Calculated properties

## ScHf2Si2 in P4/mbm, (100) surface, 10.5 Å film
HSE03+SOC results
remark: doubtful: it includes the strain energy of another functional's geometry
specific surface energy: 2.17 J/m²

## Mg2Zn6Sn4SO15 in Cm
DFT-HSE06 results
a: 10.69 Å
cell length b: 6.263 Å
length of lattice vector c: 10.80 Å

## tetragonal ordered Ga0.2Al0.8N in I4/m, (1 1 0) facet, slab thickness = 4.6 Å
PET-OMat-S (machine-learned potential) results
specific surface energy: 2.31 J/m²

## RbLiSnF6 in P312
DD-RSH-CAM results
calculated largest gap near EF: 13.06 eV
calculated energy of the lowest unoccupied state relative to the highest occupied state: 13.06 eV

## trigonal CsGeBiBr6 in P312, (11-20) facet, slab thickness = 7.3 Å
DFT-PBEsol results
CBM depth below vacuum: 3.78 eV

## trigonal NbCoTe2 (niobium cobalt telluride) in P3m1, two-dimensional structure, 3-layer
rVV10 results
energy of cleavage: 0.55 J/m²

## Rb2LiRhBr6 in P-3m1
r²SCAN+SOC results
remark: doubtful: it includes the strain energy of another functional's geometry
formation energy: -1.51 eV per atom

## rhombohedral Hf7C3 (hafnium carbide) in R-3m, Va(C)⁰ (site 2 of 2), Hf-rich case, periodic cell with 30 atoms
DFT-HSE06 results
remark: doubtful: it includes the strain energy of another functional's geometry
defect formation enthalpy ΔHf: 0.37 eV